DFT results

LDA predicts that orthorhombic GeTe (under 1 GPa pressure) (remark: doubtful: the cell's symmetry or starting geometry may have kept it from a lower structure) has a median energy of the optical transitions of 1.154 eV.

LDA predicts that Ti4Rh4Sb3As (P-43m) has a median energy of the optical transitions of 2.876 eV.

rMS-RPBEl predicts that SnCdPb$_{2}$S$_{4}$ (#65) has a median energy of the optical transitions of 3.130 eV.

r2SCAN predicts that PbCsI$_{3}$ (#63) ((001) plane strained biaxially by -0.8%) has a median energy of the optical transitions of 5.092 eV, an energy relative to the unstrained cell of 0.469 meV/atom and a mean in-plane stress, positive in tension of -0.184 GPa.

evGW@r2SCAN gives ordered MgS$_{0.25}$Se$_{0.5}$Te$_{0.25}$ (#5) a median energy of the optical transitions of 7.841 eV.

r2SCAN predicts that HgCd$_{2}$BeS$_{4}$ (#121) has a median energy of the optical transitions of 6.013 eV.

r2SCAN predicts that Au4TeSeS6 (P1) has a median energy of the optical transitions of 3.728 eV.

PBEsol predicts that Mg2PbZnTe4 (Pm) (+0.5% uniaxial strain along [100]) has a median energy of the optical transitions of 3.727 eV, an energy relative to the unstrained cell of 0.075 meV/atom and a uniaxial stress, positive in tension of 0.157 GPa.

HSE06+BSE predicts that Ta$_{2}$O$_{5}$ (#12) has a median energy of the optical transitions of 7.010 eV.

LDA gives LiCu3ZrTe4 (P-43m) a median energy of the optical transitions of 3.663 eV.

PBEsol gives ordered Sc$_{0.125}$In$_{0.75}$Ga$_{0.125}$N (#156) a median energy of the optical transitions of 4.415 eV.

mBJ predicts that Ti4Co3IrBi4 (P-43m) has a median energy of the optical transitions of 2.621 eV.

r2SCAN gives ZnCd$_{5}$SSe$_{5}$ (#156) a median energy of the optical transitions of 5.360 eV.

r2SCAN predicts that CuAu-type InCuS$_{2}$ ((001) plane strained biaxially by +0.8%) has a median energy of the optical transitions of 4.456 eV, an energy relative to the unstrained cell of 0.610 meV/atom and a mean in-plane stress, positive in tension of 0.626 GPa.

r2SCAN+rVV10 predicts that Sb$_{2}$STe$_{2}$ (#10) (+2% [010] uniaxial strain) has a median energy of the optical transitions of 1.810 eV, an energy relative to the unstrained cell of 2.214 meV/atom and a uniaxial stress, positive in tension of 1.178 GPa.

HSE06+BSE predicts that Cs2InH4F (P4/mmm) has a median energy of the optical transitions of 5.784 eV.

EV93 predicts that YbI$_{2}$ (#58) (remark: 4f levels left out) has a median energy of the optical transitions of 7.283 eV.

r2SCAN predicts that ordered YGa$_{2}$Sc$_{0.5}$Al$_{0.5}$N$_{4}$ (#38) (-1% [001] uniaxial strain) has a median energy of the optical transitions of 6.449 eV.

PBEsol predicts that WY$_{6}$O$_{12}$ (#148) (under 12 GPa pressure) has a median energy of the optical transitions of 8.715 eV.

r2SCAN+D3(BJ) predicts that Ga$_{6}$As$_{3}$P$_{2}$Sb (#8) (+3% [001] uniaxial strain) has a median energy of the optical transitions of 3.368 eV.

HSE06+BSE predicts that PbBa$_{3}$O$_{4}$ (#38) has a median energy of the optical transitions of 6.124 eV.

rev-vdW-DF2 predicts that α-CO (#198) (-3.6% [001] uniaxial strain) has a median energy of the optical transitions of 10.06 eV, an energy relative to the unstrained cell of 0.301 meV/atom and a uniaxial stress, positive in tension of -0.096 GPa.

r2SCAN gives SnSrO$_{3}$ (#74) ((100) plane strained biaxially by -2%) a median energy of the optical transitions of 9.858 eV, an energy relative to the unstrained cell of 12.41 meV/atom and a mean in-plane stress, positive in tension of -7.379 GPa.

r2SCAN+D3(BJ) gives BiAg$_{2}$SbS$_{2}$Cl$_{4}$ (#38) a median energy of the optical transitions of 5.032 eV.

LAK gives TiSnO$_{3}$ (#167) a median energy of the optical transitions of 5.175 eV.

r2SCAN+D3(BJ) gives Xe (#69) a median energy of the optical transitions of 10.88 eV and an energy relative to the bcc structure of 14.48 meV/atom.

HSE06+BSE predicts that Bi$_{2}$ZnO$_{6}$ (#58) (in the unit cell of NiBi$_{2}$O$_{6}$) has a median energy of the optical transitions of 2.399 eV.

r2SCAN gives Cu$_{2}$SO$_{3}$ (#14) ((010) biaxial strain, ε$_{∥}$ = +1.6%, ε$_{⊥}$ = 0) a median energy of the optical transitions of 6.267 eV, an energy relative to the unstrained cell of 2.408 meV/atom and a mean in-plane stress, positive in tension of 2.580 GPa.

r2SCAN gives β-BiAgSe$_{2}$ a median energy of the optical transitions of 2.620 eV.

r2SCAN predicts that ordered Sn$_{0.25}$Ge$_{0.5}$Si$_{0.25}$S$_{2}$ (#81) (in the unit cell of SnGe$_{2}$SiSe$_{8}$) has a median energy of the optical transitions of 5.922 eV.

rev-vdW-DF2 gives H$_{2}$Ca$_{2}$O$_{3}$ (#164) (-1.6% [11-20] uniaxial strain) a median energy of the optical transitions of 9.547 eV, an energy relative to the unstrained cell of 1.259 meV/atom and a uniaxial stress, positive in tension of -1.860 GPa.

rev-vdW-DF2 predicts that MoO3-II (P21/m) (-1% biaxial strain in the (001) plane) has a median energy of the optical transitions of 5.158 eV, an energy relative to the unstrained cell of 1.996 meV/atom and a mean in-plane stress, positive in tension of -2.458 GPa.